Task: estimate the SevenNet-0 (machine-learned potential) result for Al5N2AsSb2 (Imm2).
Answer: formation energy per atom -0.4 eV atom⁻¹

Task: estimate the MS-B86bl result for Zr2Ti2CrN5 (I4mm) (remark: not the ground state).
Answer: calculated band-gap energy 0.0 eV

Task: estimate the AM05 result for a neutral vacancy on the In sublattice (V(In)) (site 1 of 8) in ordered InP0.875Sb0.125 (R3m) (cell size N_atoms = 48) (remark: doubtful: the moment doesn't fit the electron count, so bands are partly filled on this k-mesh).
Answer: total spin moment per cell 2.068 μ_B and max. atomic spin moment ms 0.247 μ_B

Q: What does PET-OMat-S (machine-learned potential) give for a substitutional Cu impurity at the Pt site (Cu(Pt)) (site 1 of 2) in RhPt3 (P4/mmm) (doped at 1 in 24, biaxially strained by +2.4% in the (001) plane)?
A: The energy of substitution is -0.2 eV.

Task: estimate the PET-OMAD-S (machine-learned potential) result for the (111) surface of L12 TiAl3 (Pm-3m) (6.8 Å film).
Answer: E_surf 1.2 J/m²

Q: What does hybrid DFT (HSE06) give for Cu substituting for Ni (site 2 of 2) in La4Ni3O8 (I4/mmm) (1 in 6)?
A: The total spin moment per cell is 3 μ_B and the max. atomic spin moment ms is 0.890 μ_B.

Task: estimate the DFT (r2SCAN) result for LaAl3O6 (001) (C2/c) (10.9 Å slab).
Answer: E_vac − E_CBM 1.9 eV

Task: estimate the hybrid DFT (HSE06) result for Te substituting for S in RhSnS (P-1) (1 in 12).
Answer: calculated widest gap in the density of states around EF 0.475 eV and calculated energy separation between the highest filled and lowest empty states 0.475 eV